Simulation summary

r2SCAN+rVV10//rev-vdW-DF2 gives cyclo-C(CC)CHCH(O)CHCH adsorbed on Ru(10-11) (remark: the same calculation in rev-vdW-DF2 missed its lab check) a formation energy (against CH4(g), H2O(g) and H2(g)) of 7.24 eV. r2SCAN+rVV10//rev-vdW-DF2 gives B-precovered Mo(110) (23.2 B per nm²) with adsorbed BH (slab cell with a surface area of 1.12 nm²) (remark: the same calculation in rev-vdW-DF2 missed its lab check on clean surfaces) a formation energy (against BH3(g) and H2(g)) of -2.17 eV and a change in adsorption energy from the clean surface (positive if weaker) of -0.37 eV.